Computed values

LDA run on monoclinic bismuth disulfide(001) (space group No. 12), 4.4 Å film finished: ionization energy = 5.55 eV